Calculated properties

| compound | space group | system | functional | remark | result |
|---|---|---|---|---|---|
| hexagonal Ti | P63/mmc | free-standing (0001) slab, 1.86 nm thick,, 8 atomic layers | RPBE on rescaled r²SCAN geometries | functionals differ widely on its moments | N(E_F) 1.11 states/(eV atom) |
| amorphous Ru45Al30C25 (a-Ru45Al30C25) | - | melt-quenched | r²SCAN on PBEsol geometries | some light atoms bonded to each other; a learned potential made the glass | electronic density of states at the Fermi energy 0.44 states/(eV atom) |
| amorphous Ru48W12C40 (a-Ru48W12C40) | - | melt-quenched | LDA on PBEsol geometries | some light atoms bonded to each other; a learned potential made the glass | electronic density of states at the Fermi energy 0.58 states/(eV atom) |
| cubic Ir | Fm-3m | randomly distributed substitutional Mg on Ir sites, 12.0 per 100 lattice sites | r²SCAN on PBEsol geometries | - | N(E_F) 0.81 states/(eV atom) |
| cubic Al3Sc | Pm-3m | randomly distributed substitutional Ni on Al sites, 12.0 per 100 lattice sites, or 16% of the Al sites | GGA-PBEsol | - | N(E_F) 0.47 states/(eV atom) |
| cubic Mo | Im-3m | randomly distributed substitutional Sb on Mo sites, 12.0 per 100 lattice sites | r²SCAN on PBEsol geometries | - | N(E_F) 0.53 states/(eV atom) |
| cubic TiN | Fm-3m | free-standing (100) slab, 1.06 nm thick,, 5 atomic layers, with 5.6 Cl atoms/nm² adsorbed in an ordered layer on the top face | r²SCAN | - | DOS(E_F) normalised by the number of atoms in the conductor 0.444 states/(eV atom) |
| Al | Fm-3m | randomly placed In atoms on Al sites, 5.8 per 100 lattice sites | LDA on PBEsol geometries | - | N(E_F) 0.42 states/(eV atom) |
| Nb3Al | Pm-3n | free-standing 1.02 nm diameter [100] nanowire, 24 atoms per repeat, as Al6Nb18 | PBEsol on rescaled r²SCAN geometries | - | N(E_F) 1.12 states/(eV atom) |
| Ru | P63/mmc | randomly placed Ni atoms on Ru sites, 3.1 per 100 lattice sites | r²SCAN on PBEsol geometries | - | N(E_F) 0.85 states/(eV atom) |
| CuAl2 | I4/mcm | free-standing 0.8 nm thick (100) film, 8 atomic layers, both faces Al-terminated and cut 1.09 Å above the next Al layer, with 3.5 Cl atoms/nm² adsorbed in an ordered layer on the top face | r²SCAN | - | DOS(E_F) normalised by the number of atoms in the conductor 0.332 states/(eV atom) |
| cubic Ta | Im-3m | randomly distributed substitutional Ti on Ta sites, 25.0 per 100 lattice sites | LDA on PBEsol geometries | - | N(E_F) 1.6 states/(eV atom) |
| MoP | P-6m2 | free-standing 0.65 nm thick (11-20) film, 4 atomic layers, with 5.6 O atoms/nm² adsorbed in an ordered layer on the top face | RPBE on rescaled r²SCAN geometries | a lower magnetic state may have been missed; functionals differ widely on its moments | DOS(E_F) normalised by the number of atoms in the conductor 0.481 states/(eV atom) |
| orthorhombic Co2Si | Pnma | randomly distributed substitutional Si on Co sites, 3.1 per 100 lattice sites, or 5% of the Co sites, begun with parallel moments | LDA on PBEsol geometries | any ferromagnetism of this host is weak, and may not be real | N(E_F) 0.95 states/(eV atom) |
| amorphous Ru72Ta18C10 (a-Ru72Ta18C10) | - | melt-quenched | r²SCAN on PBEsol geometries | a learned potential made the glass | electronic density of states at the Fermi energy 0.76 states/(eV atom) |
| cubic CoSi2 | Fm-3m | randomly distributed substitutional Ga on Si sites, 2.9 per 100 lattice sites, or 4% of the Si sites | r²SCAN on PBEsol geometries | - | N(E_F) 0.35 states/(eV atom) |